According to r2SCAN+D3(BJ), InSbSeTe2 in R-3m (R-3m order with 33% unlike pairs) has a cell volume per atom of 30 Å3/atom. At the HSE06 hybrid DFT level, CuGaSnSe4 in I-4 (-2% biaxial strain in the (001) plane) shows a cell volume per atom of 25 Å3/atom. According to r2SCAN meta-GGA, hexagonal FeGeRe in P63/mmc, no. 194 has a cell volume per atom of 13 Å3/atom. According to MS-PBEl, trigonal Hg2SSe2Zn in P3m1, no. 156 has a cell volume per atom of 21 Å3/atom. According to WC, rhombohedral Cl3PbRb in R-3c, no. 167 has a cell volume per atom of 34 Å3/atom. At the r2SCAN meta-GGA level, orthorhombic Co3Eu2RuSi4 in C222, no. 21 shows a cell volume per atom of 16 Å3/atom. At the r2SCAN+D3(BJ)-ATM level, CCl2F3I in Cmce shows a cell volume per atom of 21 Å3/atom. According to HISS, trigonal CGaMoRe in P-3m1, no. 164 has a cell volume per atom of 13 Å3/atom.